fcc copper, ruthenium–vacancy pair moving on the copper sublattice, path: the lowest for long-range travel; r2SCAN meta-GGA (remark: a rival form or path lies close; the same calculation in PBEsol missed its lab check); volume of migration, defined as +∂Em/∂p 1.1 Å3; minimum ∂Em/∂ε_biax over orientations, (111) plane, tensile strain positive -38 meV/%; rate of change of the diffusion barrier with equibiaxial tensile strain in the (111) plane, highest value over orientations 9 meV/%; lower limit over orientations of the slope of hopping barrier versus tensile strain, uniaxial loading along [100] -75 meV/%; maximum strain derivative of the migration barrier over orientations, uniaxial stress along [100] (tensile strain positive) 35 meV/%
fluorinated monoclinic ZrO2(-111), with 18.0 F per nm², ligand transfer F* + Si(CH3)4 → CH3* + SiF(CH3)3, which hands CH3 to a top Zr atom (originally bonded to 5 F and 3 O), 1.33 nm² cell; transition-state theory on rev-vdW-DF2//r²SCAN+rVV10 (remark: r2SCAN+rVV10 missed its lab check on barriers; a higher saddle may lie on the way; a lower path may exist; other bonds change too; the products lie above the transition state; the starting site has a lower form; the surface is metastable, as it has a lower form); lg(r/s⁻¹) per free surface site at 150 °C, starting from the gas at a pressure of 1 Torr -16.0; lg(r/s⁻¹) per free surface site at 250 °C, starting from the gas at a pressure of 1 Torr -12.9; lg(r/s⁻¹) per free surface site at 350 °C, starting from the gas at a pressure of 1 Torr -10.7; log10 of the unimolecular rate constant in s⁻¹ at 150 °C, adsorbed state to transition state -8.7; log10 of the unimolecular rate constant in s⁻¹ at 250 °C, adsorbed state to transition state -5.0; log10 of the unimolecular rate constant in s⁻¹ at 350 °C, adsorbed state to transition state -2.5